{"compound": "alpha-quartz silicon dioxide", "system": "B-on-Si substitution next to a N-on-O substitution, charge -1, spin 1/2, about C1 symmetry, nucleus: O with 1 B at 1.47 Å and 1 Si at 1.58 Å, 2.43 Å from the atom with the most spin", "method": "DD-PBE0 on HSE06 geometries", "Fermi contact hyperfine coupling a_iso of ¹⁷O [MHz]": -4.62, "A_dip(¹⁷O) (A∥ = A_iso + 2A_dip) [MHz]": -3.58, "CQ(¹⁷O) [MHz]": -6.10, "Voronoi spin population of the atom [electrons]": 0.017}
{"compound": "Ag (elemental silver)", "system": "Pd–vacancy pair, at the lowest point of the migration energy curve", "method": "RPBE", "remark": "a rival form or path lies close; the same calculation in PBEsol missed its lab check", "lowest principal elastic dipole moment (positive sign: defect expands the lattice) [eV]": -3.8, "second-largest principal component of the elastic dipole tensor (positive if the defect expands the lattice) [eV]": -3.7, "largest principal value of the elastic dipole tensor (positive for lattice expansion) [eV]": -3.7}
{"compound": "P21/c ZrO2 with 12.5% of the cations replaced by Sc and 12.5% by Nb", "system": "zero pressure, one Zr24Sc4Nb4O64 SQS", "method": "DFT (r2SCAN)", "remark": "not checked against measurements", "tr(ε∞)/3": 5.00}
{"compound": "clean CoSi2(111) surface with Si–Co–Si trilayer termination", "system": "C atom (bonded to 2 H, and to Si and Co of the surface) of intact adsorbed CH2, adsorbed at a surface density of 0.91 × 10¹⁴ per cm²", "method": "RPBE ΔSCF on r2SCAN+rVV10 geometries", "remark": "not checked against measurements", "XPS chemical shift of C 1s vs. C bonded to 4 H in CH4(g) (adsorbate-free surface work function added) [eV]": -3.25}
{"compound": "CH3NH2* → CH2NH2* + H* on the Si-terminated tetragonal MoSi2(112) surface", "method": "harmonic transition-state theory on r2SCAN+rVV10//rev-vdW-DF2", "remark": "the same calculation in rev-vdW-DF2 missed its lab check on barriers; the barrier may be too low, as DFT didn't follow the whole path", "log10 of the rate constant of the forward reaction in s⁻¹ at 200 °C": -5.3, "log10 of the rate constant of the forward reaction in s⁻¹ at 300 °C": -2.1, "log10 of the rate constant of the forward reaction in s⁻¹ at 400 °C": 0.2, "300 °C reverse rate constant per site at unit coverages, log10(k/s⁻¹)": -1.9, "log10 of the reactive uptake coefficient per gas-surface collision at T = 300 °C": -7.1}
{"compound": "amorphous In-Ga oxide (In:Ga = 1:5)", "system": "Ga atom (neighbours O at 1.80, 1.83, 1.88 and 1.89 Å; nearest metal Ga at 3.05 Å; 4.66 Å from the defect) at an O vacancy (charge +1; the missing O was bonded to 3 Ga; nearest metals Ga at 1.8 Å, Ga at 1.8 Å, Ga at 2.1 Å, Ga at 3.6 Å and Ga at 3.7 Å)", "method": "DFT (r2SCAN)", "remark": "a learned potential made the glass; this form is never the stable one in HSE06", "s-orbital spin population in the atom's PAW sphere [electrons]": 0.005, "p component of the local spin magnetization in the PAW sphere [electrons]": 0.003, "local d spin magnetization in the PAW sphere [electrons]": 0.001}
{"compound": "I atom transfer from adsorbed SiI3 to the Si-terminated NiSi2(111) surface, leaving SiI2*", "method": "harmonic transition-state theory on optB88-vdW//rev-vdW-DF2", "remark": "the same calculation in rev-vdW-DF2 missed its lab check on barriers; an earlier saddle may be higher; no saddle was found on the path; a reactant or product has no intact minimum", "log10 of the rate constant of the forward reaction in s⁻¹ at 200 °C": 13.0, "log10 of the rate constant of the forward reaction in s⁻¹ at 300 °C": 13.1, "log10 of the rate constant of the forward reaction in s⁻¹ at 400 °C": 13.1}
{"compound": "hydrogenated amorphous silicon, with 10% H (modelled as H12Si108)", "system": "reaction Si-H + H2O → Si-OH + H2 of one molecule with one Si-H bond, at one 1.5 Å bond picked for a low transition state, with the attacked Si bonded to H at 1.50, Si at 2.32, Si at 2.37 and Si at 2.38 Å, and the leaving H to 1 Si", "method": "rev-vdW-DF2 on r2SCAN+rVV10 geometries", "remark": "barely checked against measurements; a learned potential made the glass; other bonds change too; some cells of the glass have a lower form; probably about 0.2 eV too low, to judge by coupled cluster on molecules", "TS energy (relative to the isolated molecule and bare glass) [eV]": 1.34}